Computed values

Task: estimate the rVV10 result for Hg1 Se1 Sn1 [Cmme] ((001)-plane biaxial strain: -1%).
Answer: average volume per atom 28 Å³/atom

Task: estimate the LAK result for Si4GePt3 [R3].
Answer: theoretical band-gap energy 0.0 eV

Task: estimate the MACE-MPA-0 (machine-learned potential) result for Cd1 Mg3 O4 [Pmmm].
Answer: average volume per atom 11 Å³/atom

Task: estimate the PBEsol result for Au1 Ba1 Ga2 Zn1 [I-4m2].
Answer: average volume per atom 22 Å³/atom